Simulation summary

Crystal; Space group; System; Method; Remark; Result
Ga-Zn-O in the amorphous phase (Ga:Zn at. ratio 1:5); -; "Ga atom (bonded to 4 O; 3.74 Å from the defect) at an O vacancy with one H 2.4 Å away (charge -1; as H on metal; the missing O was bonded to 4 Zn; the metals nearest to the vacant site are Zn at 1.6 Å, Zn at 1.6 Å, Zn at 1.8 Å, Zn at 2.3 Å and Zn at 3.2 Å)"; LAK on r²SCAN geometries; "such values missed their lab check; a learned potential made the glass; the structure isn't a minimum in HSE06; it may ionize in a larger cell; metals trap two of the electrons, and in HSE06 such forms are almost never as stable as charge +1"; NQCC C_Q for Ga-71 21.9 MHz
scission of surface-bound CH2C(O)CHCO into surface-bound CH2C(CH)O and CO on Pt(111); -; -; r²SCAN+rVV10//rev-vdW-DF2; the same calculation in rev-vdW-DF2 missed its lab check; activation barrier relative to the adsorbed reactant 1.04 eV
hcp Ru (20-21)[1-210] symmetrical tilt grain boundary containing Ag; -; substitutional solute on the Ru site, 4.18 atoms nm⁻²; r²SCAN + Landauer transport; "this method missed its lab check on pure metals' clean boundaries; may not be converged"; "change in specific resistance relative to the clean grain boundary 0.239 fΩ m²; resistance-area product 0.706 fΩ m²; mean probability of electron backscattering at the interface 51.4 %; G/A (Landauer) 0.7291 ×10¹⁵ S/m²"
aqueous conversion of [CeF3(OH)(H2O)3] (pentagonal bipyramidal, singlet) to [CeF3(OH)(H2O)] (trigonal bipyramidal, singlet); -; water gained or lost referenced to the liquid; LC-ωPBE-D3(BJ)/SMD//B3LYP-D4 with no outer waters; not checked against measurements; ΔG° at 25 °C -5.1 kJ/mol
a-In-Nb-O (In:Nb = 5:1) containing an H_i defect; -; -; DFT (r2SCAN); "a learned potential made the glass; not checked against measurements; leaves out levels buried in the valence band; some of its traps are shallow in r2SCAN, and may ionise in a larger cell"; site-to-site scatter (1σ) of the occupied KS defect level, charge state -1, hydroxyl and two trapped electrons 0.25 eV
a-In-Ge-O (In:Ge = 5:1) containing an H_i defect; -; -; HISS + transition-state theory with r²SCAN prefactors; "a learned potential made the glass; the activation energy is too high, to judge by measurements on In-Ga-Zn oxides"; σEa of the defect diffusion coefficient over samples, charge +1, 100 to 400 °C 0.20 eV
bare Rh(111); -; band of the symmetric Ru-C stretch of CH bonded to two C and Ru (one mode per cell) at the reacting site after the step RuCp2 → Ru(C5H5)* + C5H5*, 1.0 nm² cell; rev-vdW-DF2; "such values missed their lab check in r2SCAN+rVV10; the product may have lower forms"; ω_harm 310 1/cm
hafnium(IV) oxide (HfO2); Pca2_1; Si_{Hf}–Sc_{Hf}, charge 0, spin 1/2, about C1 symmetry, nucleus: Hf with 7 O at 2.05 to 2.37 Å, 3.57 Å from the atom with the most spin; PBEsol on HSE06 geometries; "a lower, rearranged state exists; the electron may be partly the host's own; the isotropic part lacks core polarization"; "A_iso(¹⁷⁷Hf) -5.36 MHz; dipolar ¹⁷⁷Hf hyperfine coupling constant T (A∥ = a_iso + 2T) 0.14 MHz"
alpha-aluminum(III) oxide; R-3c; Mo_{Al} center, net magnetization 1 μB (q = +2), 2 μB (q = +1); DFT (r2SCAN); such barriers missed their lab check, and real ones can be far lower; non-radiative hole-capture barrier by Marcus theory, starting from charge state +1 0.06 eV
diamond cubic elemental silicon; -; Sn_{Si}–Pt_{Si}, charge +1, spin 1/2, about Cs symmetry, nucleus: Si with 3 Si at 2.33 to 2.36 Å and 1 Sn at 2.55 Å, 6.22 Å from the atom with the most spin; DD-PBE0 on HSE06 geometries; the isotropic part lacks core polarization; "isotropic hyperfine interaction with the ²⁹Si nucleus -9.01 MHz; anisotropic ²⁹Si hyperfine constant b (A∥ = a + 2b) -4.55 MHz"
polar orthorhombic (Pca21) HfO2 with Y on 12.5% of the cation sites, Ti on 6.25% of the cation sites and compensating vacancies on 3.12% of the O sites; -; stress-free, one quasi-random Hf26Y4Ti2O62 cell, uniform polarization reversal with the polar and spacer layers swapping roles; r²SCAN+rVV10; the polar phase is strongly distorted; "volume per cation at the transition state 33.67 Å3; calculated band gap Eg (at the transition state) 3.37 eV"
the reaction MoO2F2(g) + 3 CH3OH(g) → Mo(s) + 3 HCHO(g) + 2 H2O(g) + 2 HF(g); -; -; r²SCAN+rVV10//rev-vdW-DF2; this method missed its lab check, putting depositions too far uphill; "reaction energy (electronic) 4.23 eV; ΔG at 200 °C with each gas at 1 bar 1.99 eV; ΔG at 300 °C with each gas at 1 bar 1.59 eV; ΔG at 400 °C with each gas at 1 bar 1.19 eV"